Computed values

We ran PBE0-D3(BJ)//ωB97X-D3(BJ) on the reactant-side complex along the gas-phase abstraction path from InCl3 + SiH3 to InCl2 + SiH3Cl (doublet) (remark: not checked against measurements) and found that its ΔH_298 with respect to the isolated reactants is -50.7 kJ/mol. When the WCl4⁺ + Cl + 2e⁻ channel in electron ionization of gaseous WCl5 is calculated with ωB97M-V//ωB97X-D3(BJ) (remark: not checked against measurements), the E_th (thermochemical, 0 K) is 10.90 eV. We ran HSE06 on r²SCAN+rVV10 geometries on a wurtzite GaN (0001) slab model (space group P63mc, 3 cation layers, no substrate) (2×2 cell, with 3 × (F⁻ added on the positive face and H⁺ added on the negative face) per 35 Å² cell) (remark: not checked against measurements; rough, as the bare film leaves this phase) and found that its E(products) − E(reactants) per pair of charges put on the faces when the bare slab takes up HF is -2.313 eV. When a substitutional C impurity at the O site in monoclinic Ga2O3 (on the O site with 3 Ga neighbours at a mean 1.87 Å, net spin 1 μB at charge +5 and 0 μB at charge +4) is calculated with r²SCAN (remark: it has rearranged away from the named sites; the same atoms are lower as another defect; an unsure charge correction; one vibration describes it poorly; one charge would lose its carrier to a band; from an extrapolated curve; such barriers missed their lab check, and real ones can be far lower), the E_b (Marcus), electron capture, q = +5 is 0.47 eV. When an O atom (bonded to 3 In and 1 Zn; 2.57 Å from the defect) at interstitial H (charge -1; as H on metal; nearest metals In at 1.8 Å, In at 1.9 Å, Zn at 2.2 Å, Zn at 2.9 Å and Zn at 3.2 Å) in amorphous oxide with a metal composition of In:Ga:Zn = 1:1:2 is calculated with r²SCAN (remark: not checked against measurements; a learned potential made the glass; usually not the lowest form at this charge; includes a lasting rearrangement of the glass; without the cell's charged background, about 0.2 eV higher per unit of positive charge; with the core hole its sign may differ), the initial-state contribution to the O 1s binding energy shift from the average over O atoms in the defect-free film is 0.08 eV and the defect-induced initial-state shift in the O 1s binding energy of the same atom is -0.04 eV. When the MnP-type NiSi 78° (5 1 3)/(-5 2 1) asymmetric GB is calculated with RPBE (remark: not checked against measurements), the interfacial energy of the grain boundary is 0.87 J/m2. We ran HSE on a defect pair of a substitutional Si impurity at the Hf site and a substitutional C impurity at the O site in monoclinic HfO2 [P2_1/c] (in its lowest form at each charge) (remark: not checked against measurements) and found that its transition level ε(+3/+2) measured from the VBM is 2.67 eV, its pressure coefficient of the (+3/+2) transition level relative to the valence band maximum is -18 meV/GPa and its shift per unit pressure of the (+3/+2) trap depth measured from the conduction band edge, E_C − E_T is 19 meV/GPa. We ran r²SCAN on r²SCAN+rVV10 geometries on a C atom (bonded to H and 2 C; C-C 1.37 to 1.44 Å; one of 2 alike) of intact adsorbed MgCp2 on half-monolayer (2×1) phase of O in triply coordinated sites on Mo(110) (coverage 0.89 per nm²) (remark: partly dissociated, with a bond stretched by over 18%) and found that its ground-state Bader charge of C is -0.09 e, its Bader charge of C with the core hole (hole charge included) is -1.25 e and its Bader electron gain ΔN of the adsorbate in response to core ionization (overestimates the transferred charge) is 0.59. We ran DD-PBE0 on amorphous indium gallium oxide (In:Ga = 1:1 in atomic ratio) with interstitial fluorine (at a site where it rests at charge -1 as a fluoride ion, with F bonded to In at 2.16 Å, In at 2.18 Å, Fermi level at the conduction band minimum, against ½F2) (remark: a learned potential made the glass; not checked against measurements; one site in one model; includes a lasting rearrangement of the glass) and found that its energy required to form the defect in charge state -1 is -3.58 eV. We ran r²SCAN+rVV10 on the reaction Si-O + HF → Si-F + H-O of one molecule with one Si-O bond in vitreous Zn2SiO4 (at one 1.61 Å bond picked as typical, with the attacked Si bonded to 4 O, and the leaving O to 1 Si and 2 Zn at angles of 130° and 139° to the bond, before the molecule comes) (remark: a learned potential made the glass) and found that its q_Bader(attacked Si) is 3.22 e and its net atomic charge of the leaving O from Bader analysis is -1.50 e. When Os on Si's site in alpha-quartz SiO2 [P3221] (charge +1, spin 1/2, about C2 symmetry, nucleus: Si with 4 O at 1.59 to 1.67 Å, 3.15 Å from the atom with the most spin, mean of 2 alike) is calculated with DD-PBE0 on HSE06 geometries, the N↑ − N↓ in the atom's Voronoi cell is 0.005 electrons. We ran r²SCAN on amorphous gallium zinc oxide (Ga:Zn = 1:2 in atomic ratio) with interstitial hydrogen (mean over O sites bonded to 2 Ga + 2 Zn) (remark: a learned potential made the glass; not checked against measurements) and found that its ΔE relative to the O-site average, q = +1 is 0.22 eV. We ran optB88-vdW//rev-vdW-DF2 on the monoclinic CuAl (310) surface [C2/m] (outer planes as cut: Cu/Al2/Al/Cu at depths of 0.0/0.4/0.5/0.9 Å, axes: 12.1 × 4.1 × 6.9 Å) (remark: not checked against measurements) and found that its surface energy σ (at mid-range chemical potentials) is 1.43 J/m2. We ran r²SCAN + spin-orbit coupling on hexagonal LaCu2 [P6/mmm] (remark: not checked against measurements) and found that its ħ²ω_p² (Drude, E ∥ a) is 31.6 eV² and its squared Drude plasma frequency (ħω_p)² along c is 19.1 eV². When the Mn_Cu + H_i defect complex in cubic Cu [Fm-3m] (108-site supercell, 4.01 Å apart, sharing 1 host neighbour, H beside 6 Cu) is calculated with r²SCAN, the change in relaxation volume upon pair formation is 0.1 Å3, the largest displacement among the host lattice atoms is 0.05 Å, the Mn Bader charge is 0.72 e, the closest Mn-Cu contact is 2.54 Å, the displacement of Mn from the ideal lattice site is 0.02 Å and the H Bader charge is -0.28 e. When a Ga atom (bonded to 4 O; 3.25 Å from the defect) at an O vacancy (charge 0; the missing O was bonded to 2 In and 2 Zn; nearest metals Zn at 1.7 Å, In at 2.0 Å, Zn at 2.3 Å, In at 2.5 Å and In at 3.2 Å) in amorphous In-Ga-Zn oxide (In:Ga:Zn = 3:1:2) is calculated with r²SCAN (remark: such values missed their lab check; a learned potential made the glass; it may ionize in a larger cell), the NQCC C_Q for Ga-71 is 18.3 MHz and the EFG tensor asymmetry is 0.68. We ran r²SCAN-D4//ωB97X-D3(BJ) on the reactant complex of the gas-phase ligand exchange Ru(Me-amd)2(CO)2 + Al(CH3)3 → Ru(Me-amd)(CH3)(CO)2 + Al(Me-amd)(CH3)2 (singlet; Me-amd: N,N'-dimethylacetamidinate) (remark: not checked against measurements) and found that its ΔH_298 with respect to the isolated reactants is -95.1 kJ/mol. We ran ωB97X-D3(BJ) on gaseous SiBr(OMe) (name: bromo(methoxo)silicon) and found that its zero-point energy correction is 1.198 eV, its harmonic wavenumber of the lowest-frequency vibration is 40 cm^-1 and its highest harmonic vibrational frequency is 3161 cm^-1. We ran HSE06+rVV10 on r²SCAN+rVV10 geometries on one Re atom on a freestanding ML h-BN membrane with a single B-site vacancy (V_B) (remark: the same calculation in r2SCAN+rVV10 missed its lab check) and found that its energy at the global minimum site vs. adatom on the pristine sheet is -8.88 eV and its ΔE_TS for passing through the sheet (ref. adatom on pristine sheet) is -7.74 eV. When barium-doped tetragonal HfO2 (space group P42/nmc) with Ba on 3.12% of its cation sites and compensating vacancies on 1.56% of its O sites (clamped to the polar phase's (111) plane at -2% biaxial strain, in its own lowest orientation, one quasi-random Hf31BaO63 cell) is calculated with r²SCAN+rVV10 (remark: the tetragonal cell is distorted, and is tetragonal only on average), the mass density is 10.494 g/cm^3 and the effective phonon frequency of the polar modes is 267 cm^-1. When the reaction HfCl4 → HfCl3* + Cl* at a full inhibitor layer of acetylacetone (enol) (bound by Hacac → C5H7O2* + ½ H2; 2.4 per nm²), less one molecule per cell, on pristine Pt(111) (1.67 nm² cell, gas at 10 Pa) is calculated with transition-state theory on r²SCAN+rVV10 (remark: not checked against measurements; from a constrained structure, not a true saddle; with estimated vibrations), the E_a(from adsorbed state, 250 °C) in the Arrhenius rate law is 0.41 eV, the log10(ν / s⁻¹) of the reaction out of the adsorbed state at 250 °C is 13.1, the log10 of the rate constant from the adsorbed state in s⁻¹ at 250 °C is 9.2, the common logarithm of the rate coefficient for the reverse process (per second) at 250 °C is 11.5 and the log10(r_fwd / s⁻¹) per site at 250 °C, reverse reaction neglected is 4.1. We ran TASK on In on Si's site near the interface of SiO2 on Si(001) (3.6 Å into the Si from interface 1) (remark: one site in one model; the same calculation in HSE06 missed its lab check) and found that its E_t − E_v (0/-1), Si is 0.13 eV. We ran ωB97M-V/SMD//B3LYP-D4 with 12 explicit outer waters plus a DLPNO-CCSD(T) correction found without them on the aqueous equilibrium [Al(C2H5NO2)(OH)(H2O)4]²⁺ ⇌ [Al(C2H4NO2)(OH)(H2O)3]⁺ + H2O + H⁺ (ligand, in any protonation state: glycinate) (remark: the same calculation in ωB97M-V/SMD missed its lab check; the method's mean absolute error on like measurements is 1.9 log units) and found that its negative base-10 logarithm of the acid dissociation constant at 25 °C is 1.2. We ran r²SCAN on an unsupported 0.73-nm-thick nanosheet with (010) faces, made of orthorhombic TiSi [Pnma] (4 atomic layers, 300 K, current along [001]) (remark: not checked against measurements) and found that its ballistic conductance per unit width at E − E_F = -0.2 eV is 3.66 G₀/nm, its ballistic conductance per unit width at E − E_F = -0.1 eV is 3.66 G₀/nm, its ballistic conductance per unit width at E − E_F = +0.1 eV is 3.75 G₀/nm and its ballistic conductance per unit width at E − E_F = +0.2 eV is 4.39 G₀/nm.